{"formula": "ordered PbSe0.5Te0.5", "sg": "R-3m", "xc": "DFT-r2SCAN", "lowest optical-branch frequency at the BZ center (negative for an imaginary mode) [cm-1]": 14.38}
{"formula": "ordered Sn0.875Ge0.125", "sg": "Cm", "case": "external pressure of 2 GPa", "xc": "DFT-r2SCAN", "lowest optical-branch frequency at the BZ center (negative for an imaginary mode) [cm-1]": 27.23}
{"formula": "Sc2ZrAg3", "sg": "P4/mmm", "xc": "DFT-PBEsol", "lowest optical-branch frequency at the BZ center (negative for an imaginary mode) [cm-1]": 75.47}
{"formula": "ferroelectric LiNbO3", "sg": "R3c", "case": "-0.5% biaxial strain in the (11-20) plane", "xc": "DFT-PBEsol", "lowest optical-branch frequency at the BZ center (negative for an imaginary mode) [cm-1]": 147.8}